formula; space group; system; method; result
tetragonal Cr1 Ge1 Mo1 O6; P42nm, #102; -; r2SCAN+U; "largest atomic magnetic moment 2.39 μ_B; magnetization 0.00 T; energy by which FM order is favored over the best competing order -10 meV per magnetic atom"
Ca2Sc4SiSe5; P2/m; -; r2SCAN meta-GGA; "mass density 4.27 g/cc; formation energy with respect to competing phases 20 meV atom⁻¹; atomisation energy per atom 4.97 eV/atom; density of states at the Fermi level 0.27 per eV per atom"
orthorhombic Hg2 Se5 Zn3; Imm2, #44; -; r2SCAN+rVV10; compression modulus 61 GPa
monoclinic Ga4 Ge2 Hf3 O16; C2/m, #12; -; HSE06 hybrid DFT; "calculated minimum vertical gap between the valence and conduction bands 4.46 eV; calculated band-gap energy (incl. SOC) 4.46 eV"
trigonal Br1 N3 Y4; P3m1, #156; -; r2SCAN+rVV10; formation enthalpy -1.8 eV/atom
δ-tungsten mononitride; -; -; the RPA on two polymorphs (on r2SCAN's orbitals); random-phase approximation (RPA) energy referenced to the alternative crystal structure 273 meV atom⁻¹
tetragonal Al6 Cu2 Ni1; I4/mmm, #139; -; r2SCAN meta-GGA; r2SCAN resistivity of a square wire of width 8 nm at 300 K 15.1 μΩ·cm
hexagonal Mn5Si3; P63/mcm, #193; (10-12) face; r2SCAN meta-GGA; electron work function 4.4 eV
orthorhombic Li3 S2 Se4 Zr3; Fddd, #70; (001) face; r2SCAN meta-GGA; electron work function 3.7 eV
tetragonal Be1 Te2 Zn1; P-4m2, #115; -; HSE06 hybrid DFT; "calculated minimum vertical gap between the valence and conduction bands 2.83 eV; calculated band-gap energy (incl. SOC) 2.15 eV; mass density 5.36 g/cc; formation energy with respect to competing phases 26 meV atom⁻¹"
trigonal Ag2 O4 Pt1 Zn1; P-31m, #162; -; G0W0 with the Bethe-Salpeter equation (from r2SCAN); "lowest direct exciton energy (G0W0+BSE) 1.36 eV; calculated binding energy of the exciton associated with the optical gap 0.12 eV"
PbHf3O8; P-4m2; -; HSE06 hybrid DFT; calculated energy band gap 3.1 eV